DFT results

## Li2SnF6 (P-31m), on the lattice of Li2PbF6
HSE06 results
calculated band gap E$_g$: 7.46 eV

## NiPt$_2$Nb (I4/mmm), lattice parameters set to HfPt$_2$Ni values
r2SCAN results
mean density of states in a window of roughly ±0.2 eV centred on E$_F$: 0.485 states/eV per atom
average Fermi velocity: 4.322 10⁵ m/s
arithmetic mean of the Voigt and Reuss shear moduli: 98.12 GPa
VRH-averaged elastic modulus E: 255.2 GPa
elastic tensor component C$_{11}$: 296.0 GPa
elastic tensor component C$_{12}$: 165.7 GPa

## In$_4$Co (Im-3m)
PET-OMat-S (machine-learned potential) results
remark: without LO-TO splitting
highest optical phonon frequency at Γ: 209 cm^-1

## FeNi (Pm-3m)
optB86b-vdW results
mean density of states in a window of roughly ±0.2 eV centred on E$_F$: 1.577 states/eV per atom
average Fermi velocity: 2.382 10⁵ m/s
spin polarization around the Fermi energy: -82.77 %
largest local spin magnetic moment μ$_{spin}$: 2.693 Bohr magnetons
experiment: Fe0.5Ni0.5 (alloy, Fm-3m): ordered moment = 2.6 μB (for Fe, neutron diffraction and magnetometry)